When EtSH adsorbed on AlN(10-10), with one OH on each top Al and one H on each top N (intact molecule, surface coverage 1.08 nm^-2) is calculated with r²SCAN+rVV10 (remark: the surface is metastable, as it has a lower form), the deformation energy of the surface is 0.11 eV, the deformation energy of the adsorbate is 0.01 eV, the interaction energy of the deformed adsorbate and surface is -0.59 eV and the nonlocal dispersion term of the adsorption energy is -0.23 eV. We ran r²SCAN+rVV10 on Pt(MeCp)Me3 adsorbed on bare Cu2O(111) (intact molecule, surface coverage 0.81 nm^-2) (remark: partly dissociated, with a bond stretched by over 18%) and found that its deformation energy of the surface is 0.69 eV, its deformation energy of the adsorbate is 2.39 eV, its interaction energy of the deformed adsorbate and surface is -4.75 eV and its nonlocal dispersion term of the adsorption energy is -0.80 eV. When HfCp2Cl2 adsorbed on bare RuO2(110) (intact molecule, surface coverage 0.85 nm^-2) is calculated with r²SCAN+rVV10 (remark: partly dissociated, with a bond stretched by over 18%; the slab's magnetism is unchecked; the slab's magnetism is probably much exaggerated; at best metastable, as a reacted form is lower in r2SCAN+rVV10), the deformation energy of the surface is 1.46 eV, the deformation energy of the adsorbate is 5.76 eV, the interaction energy of the deformed adsorbate and surface is -9.69 eV and the nonlocal dispersion term of the adsorption energy is -1.03 eV. We ran r²SCAN+rVV10 on N2O adsorbed on bare Cu(100) (coverage 0.99 per nm², intact) (remark: at best metastable, as a reacted form is lower in r2SCAN+rVV10) and found that its deformation energy of the surface is 0.36 eV, its deformation energy of the adsorbate is 3.40 eV, its interaction energy of the deformed adsorbate and surface is -4.28 eV, its nonlocal dispersion term of the adsorption energy is -0.25 eV, its zero-point energy change on adsorption is -0.02 eV and its highest harmonic wavenumber of the adsorbate is 1300 cm-1. We ran r²SCAN+rVV10 on adsorbed SiH₂Cl₂ on a GaN(0001) surface with H on 75% of the top Ga atoms (intact molecule, surface coverage 0.95 nm^-2) (remark: the slab has an unscreened polarization field; at best metastable, as a reacted form is lower in r2SCAN+rVV10; a bond of the surface opens) and found that its deformation energy of the surface is 0.23 eV, its deformation energy of the adsorbate is 0.03 eV, its interaction energy of the deformed adsorbate and surface is -1.03 eV, its nonlocal dispersion term of the adsorption energy is -0.34 eV, its zero-point energy change on adsorption is 0.01 eV and its highest harmonic wavenumber of the adsorbate is 2326 cm-1. We ran r²SCAN+rVV10 on ZrCp(NMe2)3 adsorbed on bare bixbyite Y2O3(111) (coverage 0.52 per nm², intact) and found that its deformation energy of the surface is 0.98 eV, its deformation energy of the adsorbate is 2.68 eV, its interaction energy of the deformed adsorbate and surface is -6.59 eV and its nonlocal dispersion term of the adsorption energy is -1.01 eV. When MgCp2 adsorbed on fluorinated rutile TiO2(110), with 5.2 terminal F and 5.2 bridging F per nm² (coverage 0.87 per nm², intact) is calculated with r²SCAN+rVV10 (remark: partly dissociated, with a bond stretched by over 18%; the gap nearly closes, so it's sensitive to the cell and method; the surface is metastable, as it has a lower form), the deformation energy of the surface is 1.17 eV, the deformation energy of the adsorbate is 2.11 eV, the interaction energy of the deformed adsorbate and surface is -5.03 eV and the nonlocal dispersion term of the adsorption energy is -0.46 eV. When BCl₃ precursor or reactant on an unpassivated β-Si₃N₄(10-10) surface (intact molecule, surface coverage 0.76 nm^-2) is calculated with r²SCAN+rVV10 (remark: at best metastable, as a reacted form is lower in r2SCAN+rVV10; a bond of the surface opens), the deformation energy of the surface is 1.56 eV, the deformation energy of the adsorbate is 2.59 eV, the interaction energy of the deformed adsorbate and surface is -5.31 eV, the nonlocal dispersion term of the adsorption energy is -0.32 eV, the zero-point energy change on adsorption is 0.03 eV and the highest harmonic wavenumber of the adsorbate is 1008 cm-1. We ran r²SCAN+rVV10 on Si2Cl6 adsorbed on θ-TaN(0001), with a full layer of NH in the places of the next N (coverage 1.12 per nm², intact) (remark: an idealized termination) and found that its deformation energy of the surface is 0.00 eV, its deformation energy of the adsorbate is 0.07 eV, its interaction energy of the deformed adsorbate and surface is -0.60 eV and its nonlocal dispersion term of the adsorption energy is -0.51 eV. We ran r²SCAN+rVV10 on SiH3(NiPr2) adsorbed on bare hexagonal La2O3(0001) (coverage 0.83 per nm², intact) and found that its deformation energy of the surface is 0.38 eV, its deformation energy of the adsorbate is 2.01 eV, its interaction energy of the deformed adsorbate and surface is -3.54 eV and its nonlocal dispersion term of the adsorption energy is -0.58 eV. We ran r²SCAN+rVV10 on the C₂H₆/monoclinic HfO₂(001) adsorption system, bare surface (intact molecule, surface coverage 0.95 nm^-2) (remark: the surface is metastable, as it has a lower form) and found that its deformation energy of the surface is 0.05 eV, its deformation energy of the adsorbate is 0.03 eV, its interaction energy of the deformed adsorbate and surface is -0.49 eV and its nonlocal dispersion term of the adsorption energy is -0.21 eV. When H₂O₂ on the bare nickel (111) surface (intact molecule, surface coverage 1.20 nm^-2) is calculated with r²SCAN+rVV10 (remark: at best metastable, as a reacted form is lower in r2SCAN+rVV10), the deformation energy of the surface is 0.06 eV, the deformation energy of the adsorbate is 0.02 eV, the interaction energy of the deformed adsorbate and surface is -0.80 eV, the nonlocal dispersion term of the adsorption energy is -0.19 eV, the zero-point energy change on adsorption is 0.02 eV and the highest harmonic wavenumber of the adsorbate is 3628 cm-1.